Calculated properties

formula & space group & case & functional & remark & result \\
\hline
4H-SiC (space group P6₃mc) in which In replaces 2.08% of the C atoms (1.0×10²¹ cm⁻³) & - & charge-neutral periodic doping, hexagonal site bonded to 4 silicon atoms, cell fixed to the undoped r2SCAN lattice, dopant site symmetry 3m, no spin-orbit interaction & r²SCAN & not checked against measurements; another form is close in energy, and other methods may prefer it & doping-induced energy shift of the lowest VBM sublevel, majority spin -0.185 eV; spectral weight w of the lowest-lying sublevel of the majority-spin valence-band edge 78 %; doping-induced valence-band-edge shift ΔEv for the second-lowest split component (majority spin) 1.235 eV; 2nd-lowest Ev sublevel spectral weight (majority spin) 15 % \\
CH3C(CH3)O adsorbed on Al-terminated γ-TiAl(110) & - & - & r2SCAN+rVV10//rev-vdW-DF2 & the same calculation in rev-vdW-DF2 missed its lab check on binding energies; the slab's lower magnetic state isn't used & Gibbs adsorption energy within the harmonic approximation at 200 °C and 10 Pa -0.18 eV; Gibbs adsorption energy within the harmonic approximation at 300 °C and 10 Pa 0.11 eV; Gibbs adsorption energy within the harmonic approximation at 400 °C and 10 Pa 0.40 eV \\
α-cristobalite SiO2(101) with 4.9 single silanols per nm² & - & surface O atom (bonded to Si, and to W of the adsorbate; 0.1 Å above the adsorbate-free surface's top heavy atom) beside the adsorbed product of the step O-WF5* + H2O → O-WF4(OH)* + HF (earlier: WF6 binds at O-H and loses F as HF), coverage 0.61 per nm² & r2SCAN ΔSCF on r2SCAN+rVV10 geometries & its lab check passed, but had no case like this; the product may have lower forms & oxygen 1s ionisation energy referred to the adsorbate-free surface's vacuum level after calibration against a single measured line 537.91 eV; O 1s relative binding energy (substrate line set to zero) -0.06 eV; O 1s XPS shift due to initial-state effects, measured from the substrate's own peak 0.60 eV; core-hole screening contribution to the O 1s BE shift relative to the substrate signal -0.66 eV \\
Sr-doped m-ZrO2 (P21/c), 3.12 cat% Sr, with 1.56% compensating O vacancies & - & epitaxial constraint: polar phase (001), biaxial strain 0%, orientation of lowest energy for this phase, 1 SQS, Zr31SrO63 & r2SCAN+rVV10 & - & mean net Bader charge of Sr 1.59 e; mean net Bader charge of Zr 2.68 e; mean net Bader charge of O -1.34 e \\
freestanding (111)-oriented ZrO2 thin film 5 cation layers thick, cut from the ferroelectric orthorhombic Pca2_1 phase & - & polar axis ∥ c, double-sided H2O adsorption at 2 per 46 Å² per face & LDA on r2SCAN+rVV10 geometries & not checked against measurements & energy of the uncleaved crystal above the bulk monoclinic phase (space group P21/c) 40.1 meV per cation \\
gas-phase dissociative ionization e⁻ + InCl(NMe2) → In(NMe2) + Cl⁺ + 2 e⁻ & - & - & CCSD(T)//ωB97X-D3(BJ) & not checked against measurements & thermochemical reaction threshold ΔE(0 K) 15.22 eV \\
the gas-phase dissociative electron attachment e⁻ + CH → C + H⁻ & - & - & PBE0-D3(BJ)//ωB97X-D3(BJ) & not checked against measurements & thermochemical reaction threshold ΔE(0 K) 2.83 eV \\
reactant complex of the gas-phase insertion Al(CH3CH(CH3)O)(CH3)2 + SiH2 → Al(CH3CH(CH3)O)(SiH2CH3)(CH3) & - & spin-zero state & ωB97X-D3(BJ) & - & relative entropy at 298 K and 1 bar (vs. separated reactants) -182.8 J/(mol K); bond length d_C–Si of the additional bond between the two reacting species 2.63 Å; Mayer bond order of the additional C–Si bond between the two reactants 0.23; bond length d_H–Si of the additional bond between the two reacting species 2.07 Å; Mayer bond order of the additional H–Si bond between the two reactants 0.14; net charge of the first reactant fragment from Hirshfeld population analysis -0.13 e \\
CH2NH2 on the Si-terminated PtSi(011) surface (axes b < a < c) & - & - & r2SCAN+rVV10//rev-vdW-DF2 & the same calculation in rev-vdW-DF2 missed its lab check & formation energy E_f with respect to gaseous CH4, NH3 and H2 0.08 eV \\
the gas-phase ion-pair formation e⁻ + AlHBr2 → AlHBr⁺ + Br⁻ + e⁻ & - & - & r2SCAN-D4//ωB97X-D3(BJ) & not checked against measurements & thermochemical reaction threshold ΔE(0 K) 8.40 eV \\
surface decomposition of Mo(CH3NCH2)* to Mo* + CH3NCH2* over Mo(321) & - & - & r2SCAN+rVV10//rev-vdW-DF2 & the same calculation in rev-vdW-DF2 missed its lab check; an earlier saddle may be higher & energy barrier for the surface reaction from the adsorbed initial state 0.36 eV \\
a-In-Ga-O (cation ratio In:Ga = 1:1) & - & O atom (bonded to 1 In and 2 Ga; 2.96 Å from the defect) at an O vacancy holding two H (charge +2; as one H on metal and a hydroxyl; the missing O was bonded to 1 In and 2 Ga; nearest metals Ga at 1.6 Å, In at 2.1 Å, Ga at 2.7 Å, Ga at 3.0 Å and In at 3.2 Å) & HSE06 on r2SCAN geometries & such values missed their lab check; a learned potential made the glass & ¹⁷O quadrupole coupling C_Q (eQV_zz/h) 3.46 MHz \\
threefold-coordinated N with a dangling bond (bonded to three Ga) near SiO2/GaN interfaces on polar GaN faces & - & in the GaN, 1.0 Å away from interface 2 with SiO2, nitrogen face (000-1) & HISS & one site in one model; shallow levels aren't counted & charge state with minimum formation energy at the GaN VBM 0.00 e; stable charge state at the CBM of GaN -1 e \\
reaction Rh(CH2CHCH)* → Rh* + CH2CHCH* on Si-terminated MnP-type RhSi(011) (axes b < a < c) & - & - & harmonic transition-state theory on r2SCAN+rVV10//rev-vdW-DF2 & the same calculation in rev-vdW-DF2 missed its lab check on barriers; DFT didn't follow the whole path & log10 kf(200 °C) in s⁻¹ 8.1; log10 kf(300 °C) in s⁻¹ 9.0; log10 kf(400 °C) in s⁻¹ 9.5; log10 of the reverse rate coefficient in s⁻¹ per surface site at 300 °C, for unit coverages of the reacting species 11.5 \\
a-In-Zn-O (cation ratio In:Zn = 1:3) & - & In atom (bonded to 5 O; 3.90 Å from the defect) at an O vacancy (charge +2; the missing O was bonded to 2 In and 2 Zn; nearest metals In at 2.2 Å, Zn at 2.5 Å, Zn at 2.5 Å, In at 2.7 Å and In at 3.2 Å) & r²SCAN & such values missed their lab check, which had only other elements; a learned potential made the glass & quadrupole coupling constant C_Q of ¹¹⁵In -85 MHz; asymmetry parameter of the nuclear quadrupole interaction 0.75 \\
C54 TiGe2 & No. 70 & a < b < c axis setting & RPBE & not checked against measurements & (ħω_p,a)² 23.1 eV²; bb component of the squared intraband plasma frequency, (ħω_p,bb)² 21.9 eV²; squared Drude plasma frequency (ħω_p)² along c 21.2 eV² \\